First-principles data

Q: What does r2SCAN give for AuSn deposited on AlGaSb2(001)?
A: The γ_int is 0.46 J/m2.

Task: estimate the r2SCAN result for the 193Ir Mössbauer resonance in Sc3IrSi3 (Pnma).
Answer: Ir quadrupole splitting 0.91 mm/s, zz component of the Ir electric-field-gradient tensor in its principal axis system 5.59 ×10²¹ V/m² and EFG asymmetry (Ir) 0.60